r2SCAN predicts that Sr2Pt2Al (space group Immm) has an electron-phonon coupling constant λ of 0.287 and an electronic MFP λ_e (T = 300 K) of 12.79 nm. PBEsol predicts that SrCO₃ (space group R3m) (-1.5% biaxial strain in the (11-20) plane) has a ΔE vs. the undeformed cell of 2.360 meV per atom and an average in-plane normal stress (+ tensile, − compressive) of -1.826 GPa.